1. Hg1 Pb1 S1 Se1 (space group Pmm2, No. 25), at 4.5 GPa: PBEsol lattice constant a 4.054 Å, lattice constant b 5.577 Å, lattice constant c 4.054 Å, density 9.398 g/cm³, mean distance to the nearest neighbour 2.789 Å, shortest distance from Pb to its first shell of neighbours 2.789 Å
2. ordered W0.75Mo0.25O3 (space group P4mm, No. 99): PBEsol lattice constant a 5.320 Å, lattice constant c 7.877 Å, density 6.251 g/cm³, mean distance to the nearest neighbour 1.826 Å, shortest distance from W to its first shell of neighbours 1.753 Å, longest distance from W to its first shell of neighbours 1.904 Å